Within transition-state theory on optB88-vdW//r2SCAN+rVV10, (cyclopentadienyl)tris(dimethylamido)hafnium adsorbed on a full inhibitor layer of butylamine (bound by BuNH2 + OH* → C4H10N* + H2O; 4.2 per nm²), less one molecule per cell, on amorphous HfO2 with 6.7 OH per 100 Å² of surface (1.19 nm² supercell) (remark: not checked against measurements; one patch of a glass that a learned potential made; with estimated vibrations) is found to have an Ea(molecular desorption, 250 °C) in the Arrhenius rate law of 0.96 eV, a log10 of the first-order rate constant for molecular desorption in s⁻¹ at 150 °C of 7.6, a log10 of the first-order rate constant for molecular desorption in s⁻¹ at 250 °C of 9.8 and a log10 of the first-order rate constant for molecular desorption in s⁻¹ at 350 °C of 11.3.

Within ωB97M-V//ωB97X-D3(BJ), the gas-phase dissociation FeCp(CO)⁻ → FeCp⁻ + CO (remark: not checked against measurements; spin-contaminated) is found to have a reaction energy for dissociation at 0 K of 1.36 eV.

Within r2SCAN+rVV10//rev-vdW-DF2, the reaction Al(CH3)Cl2* → Al(CH3)Cl* + Cl* on Al-terminated γ-TiAl(110) (remark: the same calculation in rev-vdW-DF2 missed its lab check; the slab's lower magnetic state isn't used) is found to have a transition-state energy relative to the adsorbed reactant of 0.27 eV and an energy of the activated complex relative to the reactant in the gas phase of -1.59 eV.

Within optB86b-vdW, a two-layer vdW heterostructure stacked AbA BaB with MoSe2 beneath H-MoSTe (S-Mo-Te from the bottom) (stacking order: bottom → top, anions: uppercase, in-plane lattices: strained to match) (remark: not checked against measurements) is found to have a calculated E_gap of 0.43 eV.